Calculated properties

compound; symmetry; system; theory; remark; result
gaseous MgCp(OtBu); -; name: (tert-butoxo)(cyclopentadienyl)magnesium; binary-encounter-Bethe (BEB) theory on G0W0 levels//ωB97X-D3(BJ); not checked against measurements; "Maxwell-averaged electron ionisation rate coefficient ⟨σv⟩ at Te = 2 eV 8.9e-16 m³/s; Maxwell-averaged electron ionisation rate coefficient ⟨σv⟩ at Te = 3 eV 6.5e-15 m³/s; Maxwell-averaged electron ionisation rate coefficient ⟨σv⟩ at Te = 5 eV 4e-14 m³/s; Maxwell-averaged electron ionisation rate coefficient ⟨σv⟩ at Te = 10 eV 2e-13 m³/s"
zincblende gallium monoarsenide; #216; (Sn_{Ga}–V_{As}) defect complex, in its lowest form at each charge; HSE06 hybrid DFT; -; "defect relaxation volume for q = 0 -7.6 Å^3; biaxial strain coefficient of the defect formation energy ((001) plane, tensile positive), lowest value over all orientations, charge state 0 -19 meV/%; maximum dE_f/dε over defect orientations for biaxial tensile strain in the (001) plane, charge state 0 155 meV/%; rate of change of the formation energy with uniaxial-stress tensile strain along [110], q = 0, lowest value over orientations -24 meV/%; strain derivative of the defect formation energy for uniaxial stress along [110] (tensile strain positive), charge state 0, maximum over defect orientations 127 meV/%"
N at the O site near the SiO2-on-GaN polar-face interfaces; -; 1.3 Å into the amorphous SiO2 from interface 1, the Ga face, (0001), of GaN against SiO2, at a site bonded to 1 Ga + 1 Si; r2SCAN meta-GGA; "one site in one model; includes a wider rearrangement of the stack; the same calculation in HSE06 missed its lab check"; effective electron correlation energy, U_eff, of the defect in charge state +1 0.31 eV
amorphous 2:3:1 indium-gallium-zinc oxide; -; "O atom (bonded to 3 Ga; 3.09 Å from the defect) at an O vacancy (charge 0; the missing O was bonded to 1 In and 2 Ga; nearest metals Ga at 1.6 Å, Ga at 1.6 Å, In at 2.3 Å, Ga at 3.5 Å and Ga at 3.8 Å)"; HSE06 on r2SCAN geometries; "such values missed their lab check; a learned potential made the glass"; ¹⁷O C_Q 5.87 MHz
MgO; Fm-3m; Na on Mg's site next to a vacancy of Mg, charge -1, spin 1, about C2v symmetry, nucleus: Mg with 6 O at 2.02 to 2.16 Å, 2.02 Å from the atom with the most spin, mean of 2 alike; HSE06 hybrid DFT; the isotropic part lacks core polarization; "²⁵Mg isotropic hyperfine coupling constant 1.50 MHz; ²⁵Mg axial hyperfine parameter b (A∥ = a + 2b) -0.16 MHz"
indium monophosphide (InP); #216; ordered substitutional alloy with Sb occupying 1/8 of the P sites, neutral In8P7Sb cell of symmetry F-43m, in tension along [111], other stresses relaxed; r2SCAN meta-GGA; -; "bond distance r_In–P (bond with the largest elongation, ε_tensile = 12.5%) 2.877 Å; bond distance r_In–P (bond with the largest elongation, ε_tensile = 15%) 2.996 Å; bond distance r_In–P (bond with the largest elongation, ε_tensile = 17.5%) 3.148 Å; bond distance r_In–P (bond with the largest elongation, ε_tensile = 20%) 3.745 Å"
amorphous gallium zinc oxide with an atomic Ga:Zn ratio of 1:1; -; "O atom (bonded to 1 Ga and 3 Zn; 3.06 Å from the defect) at an O vacancy (charge +2; the missing O was bonded to 4 Zn; nearest metals Zn at 1.8 Å, Zn at 2.1 Å, Zn at 2.4 Å, Zn at 2.5 Å and Ga at 3.0 Å)"; r2SCAN meta-GGA; "such values missed their lab check; a learned potential made the glass"; "¹⁷O C_Q -3.78 MHz; EFG asymmetry parameter η 0.41"
amorphous gallium zinc oxide with an atomic Ga:Zn ratio of 2:1; -; "Ga atom (bonded to 4 O; 2.39 Å from the defect) at interstitial H (charge -1; as a hydroxyl; nearest metals Zn at 2.3 Å, Ga at 2.4 Å, Ga at 2.5 Å, Zn at 2.6 Å and Ga at 3.3 Å)"; r2SCAN meta-GGA; "such values missed their lab check; a learned potential made the glass; it may ionize in a larger cell; metals trap two of the electrons"; "C_Q (e²qQ/h) of ⁷¹Ga -11.6 MHz; EFG asymmetry parameter η 0.88"
aqueous reaction HF + SiF3(C(SiH3)3) → SiF4 + SiH3(CH(SiH3)2); -; undissociated molecules at 1 mol/L in pure water, no explicit solvent; LC-ωPBE-D3(BJ)/SMD//B3LYP-D4; "checked against only a few measurements; the continuum hydrates HF too weakly"; reaction free energy at 25 °C -82.6 kJ/mol
monoclinic HfO2; P21/c; Ba on Hf's site next to interstitial H, net spin 1 μB at charge -2 and 0 μB at charge -3; HISS; "one charge is never the lowest (negative U); such values missed their lab check"; "Eem^vert (e⁻ capture, initial q = -2) 1.20 eV; vertical photoionization energy for electron emission from charge state -3 5.18 eV"
gaseous SrBr2; -; name: strontium dibromide; binary-encounter-Bethe (BEB) theory on G0W0 levels//ωB97X-D3(BJ); not checked against measurements; electron impact energy at maximum σ_ion 52 eV
Si3N4/Si(111) stack; -; "N atom (bonded to 3 Si at 1.71 to 1.76 Å; 3.9 Å from the defect's centre; 4.3 Å into the amorphous Si3N4 from the interface) at an N vacancy (charge +1; 3.6 Å into the amorphous Si3N4 from the interface) in a stack"; HSE06 hybrid DFT; "one small model of the interface; atoms move off their sites"; N IAO charge (ground state) -1.11 e
elementary reaction CHCC* → CH* + C2* on the Sc–Si termination of ScSi(010) (indices for a cell with c < a < b); -; -; RPBE//rev-vdW-DF2; not checked against measurements; energy change of the surface reaction, each species adsorbed on its own 0.32 eV
tetragonal copper dialuminide (CuAl2); #140; silicon atoms randomly occupying aluminum lattice sites, 11.9 per 100 lattice sites, or 18% of the Al sites; DFT (PBEsol); -; density of states at the Fermi level 0.29 states/(eV atom)
θ-Al2O3; C2/m; vacancy of O, on the O site with 3 Al neighbours at a mean 1.83 Å, net spin 1 μB at charge +1 and 0 μB at charge 0, in a metastable form at charge 0; HSE06 hybrid DFT; "one charge is never the lowest (negative U); such values missed their lab check"; "Franck–Condon shift dFC in charge state +1, from the geometry of charge state 0 1.63 eV; Huang–Rhys factor in charge state +1, starting from the geometry of charge state 0 31; effective vibrational energy ħΩ of the charge +1 state along the +1/0 configuration coordinate 46 meV; Franck–Condon shift dFC in charge state 0, from the geometry of charge state +1 1.56 eV; Huang–Rhys factor in charge state 0, starting from the geometry of charge state +1 28; effective vibrational energy ħΩ of the charge 0 state along the +1/0 configuration coordinate 48 meV"
excess fluorine atom in a-W2N; -; in one cell, at the most stable site, with nearby atoms W 2.14, W 2.19, W 2.46, W 2.70 Å away, without zero-point energy; PBEsol on rescaled r2SCAN geometries; "not checked against measurements; a cell of the glass isn't fully settled; a most stable site has a host atom moved to another place, and a lower one may have been missed; a learned potential made the glass"; solution energy per atom at the most stable site relative to F2 gas -3.11 eV